Simulation summary

When SbCr2AlO6 in No. 146 is calculated with r2SCAN (remark: doubtful), the directionally averaged hole effective mass (harmonic mean) is 2.034 m₀.

We ran r2SCAN50 on hemusite (Cu6SnMoS8) and found that its calculated smallest direct gap is 4.370 eV.

When cesium niobium sulfide (Cs3Nb2S11) in No. 15 is calculated with HSE06 (remark: doubtful: the differences between the cells may be largely numerical noise or rounding), the average electron effective mass is 4.49 m₀.

When scandium yttrium aluminum oxide (Sc2YAlO6) in No. 148 is calculated with r2SCAN, the crystal density is 4.251 g/cm3, the avg. NN distance rNN is 1.995 Å, the a is 5.475 Å, the unit-cell edge length c is 13.62 Å and the avg. NN distance at the Sc site (6 neighbors) is 2.155 Å.

We ran r2SCAN on nickel silver copper germanide (NiAgCu12Ge2) in No. 44 and found that its atomic volume is 12.2 Å^3/atom.

We ran PBEsol+DMFT on intermetallic TaWCoAl6 in No. 3 and found that its largest lasting magnetic moment of any d shell in the paramagnetic regime is 0.117 μB, its largest instantaneous d-electron local moment is 1.386 μB and its effective mass enhancement is 1.073.

We ran r2SCAN on Fe7Cr6 in R-3m (+2% biaxial strain in the (0001) plane) and found that its electronic density of states near the Fermi level (within about 0.4 eV) is 1.015 states/eV per atom, its spin polarization ratio near the Fermi energy is 21.90 %, its largest local magnetic moment (spin contribution) is 3.452 μB, its elastic strain energy is 5.373 meV per atom and its mean in-plane stress σ∥ (positive = tensile) is 3.663 GPa.

We ran PBEsol on yttrium manganese lead silicide (YMn2PbSi) in No. 107 (remark: not the ground state) and found that its calculated band gap Eg is 0.00 eV.

When Al5NAs3Sb in Cm is calculated with PBEsol, the E_f is -0.30 eV/atom.

When intermetallic U2NiZnSn2 in No. 187 is calculated with HSE06, the calculated band gap Eg is 0.00 eV.

When TaMoAuAl5 in Pmm2 (-0.5% biaxial strain in the (100) plane) is calculated with HSE06, the atomic volume is 15.4 Å^3/atom.

We ran MACE-MPA-0 (machine-learned potential) on intermetallic Zr6TiV3Ag2 in No. 107 and found that its E_f is 0.06 eV/atom.